{"formula": "ZrTiCu2Si4", "sg": "P4mm, No. 99", "case": "neutral Zr-site vacancy (VZr), 32 atoms per supercell", "xc": "PBEsol", "average DOS within approximately ±0.4 eV of the Fermi level [states/eV per atom]": 0.421}
{"formula": "CdGeN2", "case": "thin film exposing the (010) face, approximately 14 Å thick, indexed in the ordered unit cell, with Zn on the outermost Cd sites", "xc": "r2SCAN", "IP [eV]": 6.34}